Calculated properties

LAK on r²SCAN geometries run on low-density amorphous InGaZnO4 (5.24 g/cm³), In atom (neighbours O at 2.06, 2.07, 2.16, 2.17 and 2.25 Å; nearest metal Ga at 2.91 Å; 6.5 Å from the defect) at an O vacancy (charge +1; the missing O was bonded to 2 In and 1 Ga; nearest metals In at 2.4 Å, In at 2.5 Å, Ga at 3.1 Å, Ga at 3.1 Å and In at 3.5 Å) (remark: not checked against measurements; a learned potential made the glass; the isotropic part lacks core polarization; this form is never the stable one in HSE06) finished: ¹¹⁵In isotropic hyperfine coupling constant = 93.0 MHz, ¹¹⁵In hyperfine coupling tensor principal component (smallest in magnitude) = 91.0 MHz, principal ¹¹⁵In hyperfine coupling constant of intermediate magnitude = 91.0 MHz, ¹¹⁵In A-tensor principal value (largest by absolute value) = 97.0 MHz